Crystal, Symmetry, Case, Theory, Calculated band gap [eV]
SrAlSnH, #156, -, HSE, 1.06
CaAg₄P₂, #65, under 5 GPa, HSE, 0.00